crystal; space group; method; result
P2S6Zr; Fdd2, #43; r2SCAN+rVV10; "electron mass (along c) 1.8 m_e; electron mass (along a) 3.9 m_e; electron mass (along b) 6.8 m_e"
F8Np2Tl; C2/m, #12; r2SCAN+U; resistivity times mean free path along worst axis 330 ×10⁻¹⁶ Ω m²
Al2Au4Hf3; C2/m, #12; r²SCAN; "permittivity at 633 nm (ε1) -0.94; permittivity at 633 nm (ε2) 20"
AgCl6Cs2Eu; Fm-3m, #225; r2SCAN+rVV10; "nearest neighbours (Ag–Cl) 2.65 Å; nearest neighbours (Eu–Cl) 2.69 Å; nearest neighbours (Cs–Cl) 3.78 Å"